At the harmonic transition-state theory on rev-vdW-DF2 level, SiI₃CH₃(ads) → CH₃(ads) + SiI₃(ads) on C49-TiSi₂(021) (Si termination, a < c < b) (remark: this method missed its lab check on barriers; a lower path, on which other bonds change too, may exist; only an estimate, as no saddle converged) shows a log10 k_fwd (s⁻¹) at 200 °C of 7.3, a log10 k_fwd (s⁻¹) at 300 °C of 8.4, a log10 k_fwd (s⁻¹) at 400 °C of 9.1 and a log10 of the fraction of gas-phase collisions with the surface that lead to reaction at 300 °C of -4.2.
According to harmonic transition-state theory on rev-vdW-DF2, the reaction HCOOH* → HCO* + OH* on Ru(0001) precovered with 1.3 PhEt per nm² (1.59 nm² cell, PhEt: ethylbenzene) (remark: this method missed its lab check on clean surfaces' barriers) has a log10 k_fwd (s⁻¹) at 200 °C of 10.4, a log10 k_fwd (s⁻¹) at 300 °C of 10.7 and a log10 k_fwd (s⁻¹) at 400 °C of 10.9.
According to harmonic transition-state theory on RPBE//rev-vdW-DF2, the reaction cyclo[CH(SiCl2)CHCHCHCH]* → cyclo[CH(SiCl)CHCHCHCH]* + Cl* on Ni/Si-terminated NiSi(010) (axes b < a < c) (remark: the saddle has no imaginary mode on a rigid slab) has a log10 k_fwd (s⁻¹) at 200 °C of 7.9, a log10 k_fwd (s⁻¹) at 300 °C of 8.7, a log10 k_fwd (s⁻¹) at 400 °C of 9.3 and a log10 of the reverse rate constant in s⁻¹ at 300 °C, per site at unit coverages of 5.7.
According to harmonic transition-state theory on rev-vdW-DF2, the dissociation of adsorbed Al(C₂H₅)₃I into adsorbed Al(C₂H₅)₂I and C₂H₅ on the Al-terminated Al₃Ti(110) surface (remark: this method missed its lab check on barriers; the saddle is mainly another motion than the bond's breaking) has a log10 k_fwd (s⁻¹) at 200 °C of 9.5, a log10 k_fwd (s⁻¹) at 300 °C of 10.2, a log10 k_fwd (s⁻¹) at 400 °C of 10.6 and a log10 of the reverse rate constant in s⁻¹ at 300 °C, per site at unit coverages of 6.8.
At the harmonic transition-state theory on optB88-vdW//rev-vdW-DF2 level, the reaction SiN(CH3)2* + H* → HN(CH3)2* + Si* on Ru/Si-terminated CsCl-type RuSi(110) (remark: the same calculation in rev-vdW-DF2 missed its lab check on barriers; the saddle is only one stage's, and another may be higher; DFT didn't follow the whole path) shows a log10(k_f/s⁻¹) at 200 °C, per site at unit coverages of -5.8, a log10(k_f/s⁻¹) at 300 °C, per site at unit coverages of -2.7, a log10(k_f/s⁻¹) at 400 °C, per site at unit coverages of -0.4 and a log10 of the reverse rate constant in s⁻¹ at 300 °C, per site at unit coverages of 3.8.
According to harmonic transition-state theory on r2SCAN+rVV10//rev-vdW-DF2, the dissociation of adsorbed MoO₂Br₂ into adsorbed MoO₂Br and Br on Br-precovered Mo(110) (3.6 Br atoms per nm²) (A = 1.12 nm²) (remark: the same calculation in rev-vdW-DF2 missed its lab check on clean surfaces' barriers; the layer rearranges into a higher form than its reference, and a lower one may exist; it may split as it lands; the saddle has no imaginary mode on a rigid slab; may be too fast, as any rise to the separated fragments isn't counted) has a log10 k_fwd (s⁻¹) at 200 °C of 7.1, a log10 k_fwd (s⁻¹) at 300 °C of 8.0 and a log10 k_fwd (s⁻¹) at 400 °C of 8.7.
According to harmonic transition-state theory on optB88-vdW//rev-vdW-DF2, ring scission of cyclo[CCCHCHCH]* giving the open chain CCHCHCHC* on Si-terminated Mo₃Si(110) (remark: the same calculation in rev-vdW-DF2 missed its lab check on barriers) has a log10 k_fwd (s⁻¹) at 200 °C of 2.4, a log10 k_fwd (s⁻¹) at 300 °C of 4.3, a log10 k_fwd (s⁻¹) at 400 °C of 5.6 and a log10(k_rev/s⁻¹) at 300 °C of 5.7.
According to harmonic transition-state theory on r2SCAN+rVV10//rev-vdW-DF2, the reaction Ni(acac)2* → Ni(acac)* + acac* on Al/Ni-terminated NiAl(110) precovered with 2.4 CH3 per nm² (1.64 nm² cell, acac: acetylacetonate) (remark: the same calculation in rev-vdW-DF2 missed its lab check on clean surfaces' barriers; only an estimate, as no saddle converged; may be too fast, as any rise to the separated fragments isn't counted) has a log10 k_fwd (s⁻¹) at 200 °C of 4.3, a log10 k_fwd (s⁻¹) at 300 °C of 5.7 and a log10 k_fwd (s⁻¹) at 400 °C of 6.7.
At the harmonic transition-state theory on r2SCAN+rVV10//rev-vdW-DF2 level, the elementary step CH₃CHC(O)CHCHCHC* + O* → CH₂CHC(O)CHCHCHC* + OH* on Rh(111) (remark: the same calculation in rev-vdW-DF2 missed its lab check on barriers; the barrier may be too low, as DFT didn't follow the whole path; the slab's lower magnetic state isn't used) shows a log10(k_f/s⁻¹) at 200 °C, per site at unit coverages of 0.1, a log10(k_f/s⁻¹) at 300 °C, per site at unit coverages of 2.3, a log10(k_f/s⁻¹) at 400 °C, per site at unit coverages of 3.9 and a log10 of the reverse rate constant in s⁻¹ at 300 °C, per site at unit coverages of 3.0.
At the harmonic transition-state theory on optB88-vdW//rev-vdW-DF2 level, *CH₃CH₂CH₂CH₂ → *CH₃CH₂CH₂CH + *H over Ir(211) (remark: the same calculation in rev-vdW-DF2 missed its lab check on barriers) shows a log10 k_fwd (s⁻¹) at 200 °C of 13.0, a log10 k_fwd (s⁻¹) at 300 °C of 13.1, a log10 k_fwd (s⁻¹) at 400 °C of 13.1 and a log10 of the reverse rate constant in s⁻¹ at 300 °C, per site at unit coverages of 7.5.
At the harmonic transition-state theory on r2SCAN+rVV10//rev-vdW-DF2 level, the dissociation of adsorbed HI into adsorbed H and I on Al/Rh-terminated RhAl(110) (remark: the same calculation in rev-vdW-DF2 missed its lab check on barriers; the saddle is mainly another motion than the bond's breaking) shows a log10 k_fwd (s⁻¹) at 200 °C of 12.2, a log10 k_fwd (s⁻¹) at 300 °C of 12.2, a log10 k_fwd (s⁻¹) at 400 °C of 12.2, a log10 of the reverse rate constant in s⁻¹ at 300 °C, per site at unit coverages of -5.0 and a log10 of the fraction of gas-phase collisions with the surface that lead to reaction at 300 °C of 0.0.
According to harmonic transition-state theory on RPBE//rev-vdW-DF2, the reaction NH2N* → NH2* + N* on N-terminated ε-TaN(10-11) has a log10 k_fwd (s⁻¹) at 200 °C of 9.8, a log10 k_fwd (s⁻¹) at 300 °C of 10.4, a log10 k_fwd (s⁻¹) at 400 °C of 10.9 and a log10 of the reverse rate constant in s⁻¹ at 300 °C, per site at unit coverages of -9.1.
At the harmonic transition-state theory on optB88-vdW//rev-vdW-DF2 level, the reaction Ir(CH2CHCH2)(CO)* → Ir(CO)* + CH2CHCH2* on Al/Ir-terminated IrAl(110) (remark: the same calculation in rev-vdW-DF2 missed its lab check on barriers) shows a log10 k_fwd (s⁻¹) at 200 °C of 0.0, a log10 k_fwd (s⁻¹) at 300 °C of 2.2, a log10 k_fwd (s⁻¹) at 400 °C of 3.7 and a log10 of the reverse rate constant in s⁻¹ at 300 °C, per site at unit coverages of 5.7.
At the harmonic transition-state theory on r2SCAN+rVV10//rev-vdW-DF2 level, *C₂H₅ → *CH₃CH + *H over Ni(111) (remark: the same calculation in rev-vdW-DF2 missed its lab check on barriers) shows a log10 k_fwd (s⁻¹) at 200 °C of 8.8, a log10 k_fwd (s⁻¹) at 300 °C of 9.6, a log10 k_fwd (s⁻¹) at 400 °C of 10.1 and a log10 of the reverse rate constant in s⁻¹ at 300 °C, per site at unit coverages of 7.5.
At the harmonic transition-state theory on rev-vdW-DF2 level, CH₂NC(CH₃)NCH_ad → CH₂NC(CH₃)NC_ad + H_ad on δ-Ni₂Si (100) (Ni-terminated, axes b < a < c) (remark: this method missed its lab check on barriers) shows a log10 k_fwd (s⁻¹) at 200 °C of 7.8, a log10 k_fwd (s⁻¹) at 300 °C of 8.8, a log10 k_fwd (s⁻¹) at 400 °C of 9.5 and a log10 of the reverse rate constant in s⁻¹ at 300 °C, per site at unit coverages of 9.3.
According to harmonic transition-state theory on optB88-vdW//rev-vdW-DF2, I loss from cyclo[CH(SiI)CHCHCHCH]* to the surface, giving cyclo[CH(Si)CHCHCHCH]* + I*, on Co/Si-terminated CoSi(100) (remark: the same calculation in rev-vdW-DF2 missed its lab check on barriers) has a log10 k_fwd (s⁻¹) at 200 °C of 6.0, a log10 k_fwd (s⁻¹) at 300 °C of 7.4, a log10 k_fwd (s⁻¹) at 400 °C of 8.3 and a log10 of the reverse rate constant in s⁻¹ at 300 °C, per site at unit coverages of 9.4.
At the harmonic transition-state theory on rev-vdW-DF2 level, *Al(CH₃)Cl → *Al(CH₃) + *Cl over Cu(111) (remark: this method missed its lab check on barriers; the saddle has no imaginary mode on a rigid slab) shows a log10 k_fwd (s⁻¹) at 200 °C of 9.6, a log10 k_fwd (s⁻¹) at 300 °C of 10.1, a log10 k_fwd (s⁻¹) at 400 °C of 10.5 and a log10 of the reverse rate constant in s⁻¹ at 300 °C, per site at unit coverages of 12.0.
At the harmonic transition-state theory on optB88-vdW//rev-vdW-DF2 level, the elementary step (CH₃)₂NNH₂* → N(CH₃)₂* + NH₂* on TiN(100) with mixed N/Ti termination (remark: the same calculation in rev-vdW-DF2 missed its lab check on barriers) shows a log10 k_fwd (s⁻¹) at 200 °C of 10.2, a log10 k_fwd (s⁻¹) at 300 °C of 10.7, a log10 k_fwd (s⁻¹) at 400 °C of 11.1, a log10 of the reverse rate constant in s⁻¹ at 300 °C, per site at unit coverages of -5.2 and a log10 of the fraction of gas-phase collisions with the surface that lead to reaction at 300 °C of 0.0.
At the harmonic transition-state theory on r2SCAN+rVV10//rev-vdW-DF2 level, the reaction H2O* + O* → 2 OH* on Al/Sc-terminated Al3Sc(111) (remark: the same calculation in rev-vdW-DF2 missed its lab check on barriers) shows a log10(k_f/s⁻¹) at 200 °C, per site at unit coverages of 7.7, a log10(k_f/s⁻¹) at 300 °C, per site at unit coverages of 8.5, a log10(k_f/s⁻¹) at 400 °C, per site at unit coverages of 9.0 and a log10 of the reverse rate constant in s⁻¹ at 300 °C, per site at unit coverages of 8.6.
According to harmonic transition-state theory on rev-vdW-DF2, CH₃N(a) → CH₂N(a) + H(a) on the Si-terminated (112) face of the tetragonal polymorph of WSi₂ (remark: this method missed its lab check on barriers; the surface itself rearranges) has a log10 k_fwd (s⁻¹) at 200 °C of -0.3, a log10 k_fwd (s⁻¹) at 300 °C of 2.1, a log10 k_fwd (s⁻¹) at 400 °C of 3.7 and a log10 of the reverse rate constant in s⁻¹ at 300 °C, per site at unit coverages of 1.9.
At the harmonic transition-state theory on rev-vdW-DF2 level, the elementary step RuHCl(CO)₃* + * → RuCl(CO)₃* + H* on RuAl(100) with Al termination (remark: this method missed its lab check on barriers; the barrier may be too low, as DFT didn't follow the whole path) shows a log10 k_fwd (s⁻¹) at 200 °C of 6.5, a log10 k_fwd (s⁻¹) at 300 °C of 7.6, a log10 k_fwd (s⁻¹) at 400 °C of 8.4 and a log10 of the reverse rate constant in s⁻¹ at 300 °C, per site at unit coverages of 7.0.
According to harmonic transition-state theory on rev-vdW-DF2, the reaction Al(CH₃)₂Cl₂* + TaCl₄* → Ta(CH₃)Cl₄* + Al(CH₃)Cl₂* on the Al-terminated Al₃Ta(110) surface (remark: this method missed its lab check on barriers; the program warned about an electronic state; the saddle is only one stage's, and another may be higher; DFT didn't follow the whole path; further bonds break past the saddle) has a log10(k_f/s⁻¹) at 200 °C, per site at unit coverages of -12.4, a log10(k_f/s⁻¹) at 300 °C, per site at unit coverages of -8.3 and a log10(k_f/s⁻¹) at 400 °C, per site at unit coverages of -5.4.
According to harmonic transition-state theory on optB88-vdW//rev-vdW-DF2, the reaction MoH(NH2)Cp2* → Mo(NH2)Cp2* + H* on Mo/N-terminated β-Mo2N(001) (remark: the same calculation in rev-vdW-DF2 missed its lab check on barriers) has a log10 k_fwd (s⁻¹) at 200 °C of 8.9, a log10 k_fwd (s⁻¹) at 300 °C of 9.6, a log10 k_fwd (s⁻¹) at 400 °C of 10.1 and a log10 of the reverse rate constant in s⁻¹ at 300 °C, per site at unit coverages of 10.1.
At the harmonic transition-state theory on RPBE//rev-vdW-DF2 level, CHCHCHCCH* → CHCHCCH* + CH* on Si-terminated IrSi(011) (b < a < c) shows a log10 k_fwd (s⁻¹) at 200 °C of -2.3, a log10 k_fwd (s⁻¹) at 300 °C of 0.5, a log10 k_fwd (s⁻¹) at 400 °C of 2.4 and a log10 of the reverse rate constant in s⁻¹ at 300 °C, per site at unit coverages of 5.9.